Simulation summary

formula, symmetry, system, method, remark, result, measured
W₂O₅, "C2/c, No. 15", -3% biaxial strain in the (001) plane, r²SCAN, -, unit cell dimension a 12.35 Å; b-axis length 4.696 Å; unit cell dimension c 5.611 Å; theoretical density 9.336 g/cm^3; mean distance to the closest neighbouring atom 1.891 Å; minimum distance from W to its nearest neighbors 1.868 Å, -
Mn₆S₄SeTe, "Cm, No. 8", +1.5% uniaxial strain along [001], HSE, not the ground state, unit cell dimension a 21.50 Å; b-axis length 4.107 Å; unit cell dimension c 7.260 Å; theoretical density 3.667 g/cm^3; mean distance to the closest neighbouring atom 2.494 Å; minimum distance from Se to its nearest neighbors 2.583 Å, -
Hf3GeN, Cmcm, -0.8% biaxial strain in the (100) plane, r²SCAN, -, unit cell dimension a 3.448 Å; b-axis length 10.94 Å; unit cell dimension c 8.422 Å; theoretical density 13.01 g/cm^3; mean distance to the closest neighbouring atom 2.332 Å; minimum distance from N to its nearest neighbors 2.196 Å, -
Al₃Cr, "I4/mmm, No. 139", +1% uniaxial strain along [001], GGA-PBEsol, not the ground state, unit cell dimension a 3.783 Å; unit cell dimension c 16.11 Å; theoretical density 3.830 g/cm^3; mean distance to the closest neighbouring atom 2.675 Å; minimum distance from Cr to its nearest neighbors 2.675 Å; d_max from Cr to its first coordination shell 2.773 Å, -
ordered Nb₃In₀.₂₅Al₀.₇₅, "Pmmm, No. 47", -, r²SCAN, -, unit cell dimension a 5.203 Å; b-axis length 5.236 Å; unit cell dimension c 10.39 Å; theoretical density 7.686 g/cm^3; mean distance to the closest neighbouring atom 2.617 Å; minimum distance from Nb to its nearest neighbors 2.485 Å, -
RaCr2Bi2, I4/mmm, at 2 GPa, r²SCAN, -, unit cell dimension a 4.813 Å; unit cell dimension c 12.49 Å; theoretical density 8.586 g/cm^3; mean distance to the closest neighbouring atom 3.006 Å; minimum distance from Ra to its nearest neighbors 3.792 Å; d_max from Ra to its first coordination shell 3.942 Å, -
CdI2-type HfSe₂, -, -1.5% uniaxial strain along [0001], HSE06+D3, -, unit cell dimension a 3.738 Å; unit cell dimension c 6.237 Å; theoretical density 7.403 g/cm^3; mean distance to the closest neighbouring atom 2.659 Å; minimum distance from Se to its nearest neighbors 2.659 Å; d_max from Se to its first coordination shell 2.659 Å, "unstrained HfSe2 (CdI2 type, P-3m1): a = 3.741 Å; unstrained HfSe2 (P-3m1): density 7.46 g/cm³"
Sn5S7, P-3m1, -1.6% biaxial strain in the (0001) plane, r2SCAN+rVV10, -, unit cell dimension a 3.809 Å; unit cell dimension c 21.84 Å; theoretical density 4.950 g/cm^3; mean distance to the closest neighbouring atom 2.652 Å; minimum distance from Sn to its nearest neighbors 2.595 Å; d_max from Sn to its first coordination shell 2.914 Å, -
Ti4CrFe3, P4/mmm, -, GGA-PBEsol, -, unit cell dimension a 2.932 Å; unit cell dimension c 11.83 Å; theoretical density 6.712 g/cm^3; mean distance to the closest neighbouring atom 2.539 Å, -
ZnPd₃Y₂Si₄, "P4̄m2, No. 115", -, GGA-PBEsol, -, unit cell dimension a 4.068 Å; unit cell dimension c 10.11 Å; theoretical density 6.699 g/cm^3; mean distance to the closest neighbouring atom 2.539 Å, -
ReMoS₄, "P6̄m2, No. 187", at 0.5 GPa, r2SCAN+rVV10, -, unit cell dimension a 3.196 Å; unit cell dimension c 12.12 Å; theoretical density 6.356 g/cm^3; mean distance to the closest neighbouring atom 2.399 Å; minimum distance from S to its nearest neighbors 2.389 Å; d_max from S to its first coordination shell 2.410 Å, -
SnZnO₃, "R32, No. 155", -, GGA-PBEsol, -, unit cell dimension a 5.278 Å; unit cell dimension c 14.22 Å; theoretical density 6.740 g/cm^3; mean distance to the closest neighbouring atom 2.033 Å, -
Sr₅N₂Se₂, "C2/m, No. 12", at 6 GPa, HSE, -, unit cell dimension a 13.45 Å; b-axis length 5.029 Å; unit cell dimension c 7.568 Å; theoretical density 4.841 g/cm^3; mean distance to the closest neighbouring atom 2.579 Å; minimum distance from N to its nearest neighbors 2.395 Å, -
Li4Tl2Al2Se3S5, P1, -, GGA-PBEsol, -, unit cell dimension a 6.823 Å; b-axis length 6.839 Å; unit cell dimension c 8.147 Å; theoretical density 4.055 g/cm^3; mean distance to the closest neighbouring atom 2.365 Å, -
Al₃Co₄Ti, "I4/mmm, No. 139", at 6 GPa, r²SCAN, -, unit cell dimension a 4.003 Å; unit cell dimension c 11.37 Å; theoretical density 6.648 g/cm^3; mean distance to the closest neighbouring atom 2.442 Å; minimum distance from Co to its nearest neighbors 2.434 Å; d_max from Co to its first coordination shell 2.463 Å, -
ordered Ta₀.₂₅Nb₁.₇₅N, "P3m1, No. 156", -, r²SCAN, -, unit cell dimension a 3.122 Å; unit cell dimension c 19.40 Å; theoretical density 8.995 g/cm^3; mean distance to the closest neighbouring atom 2.168 Å, -